r²SCAN predicts that Ge at the Σ5 symmetric tilt grain boundary on the (310) plane with [001] tilt axis in fcc Rh (optimal segregation site, A = 0.91 nm² per solute atom) has a distance from the Ge solute to the nearest Rh atom of 2.41 Å, a net atomic charge of the Ge solute (Bader) of 0.40 e and a Ge solute Voronoi volume of 13.9 Å3.